[r2SCAN meta-GGA] KAu₄In₆ (P6̄m2), Cd incorporated on the In sublattice (4-fold site), x_Cd = 16.7%: average DOS within approximately ±0.4 eV of the Fermi level = 0.319 states/eV per atom
[HSE06+D3(BJ)] Al₃InSb₃As (R3m) (remark: doubtful: it includes the strain energy of another functional's geometry): enthalpy of mixing ΔH_mix from the P4̄3m end members Al₃InSb₄ and Al₃InAs₄ = 22.38 meV/atom